DFT results

* Sr10Mg4FeMo5O30 [P-1]: r2SCAN+U E_f -2.81 eV/atom
* BaMnBr4 [I41/amd]: r2SCAN+U+rVV10 E_f -1.82 eV/atom
* Tm6BiO12 [R-3]: DFT (r2SCAN) E_f -3.35 eV/atom
* Mg2ZnAl [Amm2]: DFT (r2SCAN) E_f -0.03 eV/atom
* HfV4Mo5 [P4/mmm]: DFT (r2SCAN) E_f -0.07 eV/atom
* C10H10N4O6 [Fdd2]: r2SCAN+rVV10 E_f -0.19 eV/atom
* Ca3Pd3Cu2 [Cmcm]: DFT (r2SCAN) E_f -0.47 eV/atom
* C6H8N2O2 [P21/c]: r2SCAN+rVV10 E_f -0.12 eV/atom
* HfTaC2 [R-3m]: DFT (r2SCAN) E_f -0.93 eV/atom
* MnV3(PO4)6 [P1]: r2SCAN+U E_f -2.34 eV/atom
* SrNiSi [Pnma]: DFT (r2SCAN) E_f -0.54 eV/atom
* Cu3FeS8 [R-3]: DFT (r2SCAN) E_f -0.26 eV/atom
* Ni4Al11 [P-1]: DFT (r2SCAN) E_f -0.35 eV/atom
* gallium telluride (GaTe) [R-3m]: r2SCAN+rVV10 E_f -0.41 eV/atom [experiment: GaTe (C2/m): formation enthalpy = -78 kJ/mol, or -0.40421 eV/atom (298 K, calorimetry)]
* AgGaAl4 [P21/m]: DFT (r2SCAN) E_f 0.05 eV/atom
* EuAgSb [P63/mmc]: r2SCAN+rVV10 E_f -0.86 eV/atom